Simulation summary

Task: estimate the B3LYP-D4/C-PCM result for the aqueous cleavage of the Si-O bond of SiF3-OSi(CH3)3 (a cluster model of a silylated oxide or low-k film) by water (helped by H3PO4) (3 added explicit waters, c(etchant) = 1 mol/L, along the associative path) (remark: this method missed its lab check).
Answer: Gibbs free energy increase at 25 °C between the two points that define the ωB97M-V barrier 52.8 kJ/mol

Q: What does r2SCAN-D4//ωB97X-D3(BJ) give for the gas-phase dissociation SiH3Et → SiH3 + C2H5 (remark: not checked against measurements)?
A: The bond dissociation energy D_0 is 3.24 eV.